Si9Ge3N16 (P1) was studied in r²SCAN (remark: doubtful), where its harmonic mean of the directional hole effective masses equals 1.484 m0.
Within rVV10, CaHgO2 (P6_3/mmc) is found to have a harmonic mean of the directional hole effective masses of 1.231 m0.